Calculated properties

r2SCAN run on hexagonal Pt2PbTe (P-6m2, no. 187) finished: formation energy per atom = -0.27 eV per atom
RPBE run on hexagonal Sc2Co3Ga (P63/mmc, no. 194) (remark: −1.66 eV on another face) finished: N adsorption energy (RPBE) = -1.36 eV
r2SCAN run on orthorhombic Mg3Cr2O9 (Cmcm, no. 63) finished: magnetic moment = 0.00 μ_B/atom
r2SCAN run on cubic Ca2Pt (Fm-3m, no. 225) finished: computed band gap = 0.00 eV